Ac$_4$BiBrO$_4$ [Cmmm]
functional: r2SCAN+rVV10
density: 8.58 g/cm³
energy above competing phases: -56 meV/atom
cohesive energy: 6.25 eV/atom